| Crystal | Case | Theory | Remark | Result |
|---|---|---|---|---|
| Al-site Mg at the [001] symmetric tilt Σ5 (310) boundary in the L1₂ intermetallic Al3Sc | Al substitutional site, 2.5 Å off the boundary plane, 1 solute/1.06 nm² | r²SCAN | not checked against measurements | segregation energy from substitutional solution in the Al3Sc bulk (negative when the solute is bound) -0.09 eV |
| P replacing Sc at the coincidence interface between Al3Sc(111) and Ru(0001) | solute at the most open Sc position (substitutional), 0.87 nm² per solute, 3:13 matched surface cells, 16.1° in-plane twist, 2.7% and 2.7% strain on Ru | r²SCAN | not checked against measurements; an idealized interface, with no sites tried inside the Ru; the solute relaxes over 1 Å off that site | segregation energy from substitutional solution in the Al3Sc bulk (negative when the solute is bound) -0.68 eV |
| Co replacing Al at the coincidence heterointerface of Al3Sc(111) and the Ta-terminated (0001) face of WC-prototype TaN | solute occupying an Al site 1.1 Å from the interface plane, one per 0.87 nm², surface cells matched 1:4, rotated by 0°, TaN strained -1.6% and -1.6% | r²SCAN | not checked against measurements; an idealized interface, with no sites tried inside the TaN | segregation energy from substitutional solution in the Al3Sc bulk (negative when the solute is bound) 0.62 eV |
| W substituting for Al at the coincidence interface of Al3Sc(111) with N-terminated wurtzite AlN(000-1) | substituting on the most open Al site, one solute atom per 1.16 nm², matched at 4:13 surface cells, rotated by 13.9°, AlN strained by 3.2% and 3.2% | r²SCAN | not checked against measurements; an idealized interface, with no sites tried inside the AlN | segregation energy from substitutional solution in the Al3Sc bulk (negative when the solute is bound) 0.16 eV |
| ruthenium on Al sites in the Al3Sc(111) / N-terminated TiN(111) coincidence interface | 0.87 nm² of interface per solute atom, surface cell ratio 1:4, relative rotation 0°, residual TiN strain -3.4% / -3.4% | RPBE | not checked against measurements; an idealized interface, with no sites tried inside the TiN | lowest segregation energy, referenced to a substitutional site in bulk Al3Sc (negative values favour segregation) -0.08 eV |
| Si substituting for Sc at the coincidence interface of Al3Sc(111) with Si-terminated 3C-SiC(111) | solute occupying an Sc site 3.6 Å from the interface plane, one per 1.16 nm², surface cells matched 4:13, rotated by 13.9°, SiC strained 4.1% and 4.1% | r²SCAN | not checked against measurements; an idealized interface, with no sites tried inside the SiC | segregation energy from substitutional solution in the Al3Sc bulk (negative when the solute is bound) -0.18 eV |
| W substituted at Al sites of the Al3Sc(111)/graphene bilayer coincidence interface | one solute atom per 0.87 nm², matched at 3:16 surface cells, rotated by 30°, graphene strained by 1.8% and 1.8% | rev-vdW-DF2 | not checked against measurements; an idealized interface, with no sites tried inside the graphene | lowest segregation energy, referenced to a substitutional site in bulk Al3Sc (negative values favour segregation) 0.14 eV |